Computed values

Crystal & Symmetry & Method & Result \\
\hline
high-temperature barium metasilicate & - & r2SCAN & square root of the 1D mean-square displacement of O at 0 K 6.4 pm; square root of the 1D mean-square displacement of O at 300 K 12.2 pm; square root of the 1D mean-square displacement of Si at 0 K 4.4 pm; square root of the 1D mean-square displacement of Si at 300 K 8.3 pm; square root of the 1D mean-square displacement of Ba at 0 K 4.0 pm; square root of the 1D mean-square displacement of Ba at 300 K 10.3 pm \\
B-Ta2O5 & C2/c & r2SCAN & α$_{V}$/3 at 1000 K 4.7 ppm/K; α$_{V}$/3 at 1300 K 4.8 ppm/K \\
tugtupite (AlBeClNa$_{4}$O$_{12}$Si$_{4}$) & - & r2SCAN & highest thickness-shear piezoelectric coupling K² 2.2 %; maximum e$_{31}$,f of a clamped film 0.21 C/m²; highest figure of merit for piezoelectric energy harvesting 1.1 GPa \\
Sc3Se2S2 & C2/m & r2SCAN & SC transition temperature (mu star = 0.10) 0.00 K; SC transition temperature (mu star = 0.16) 0.00 K \\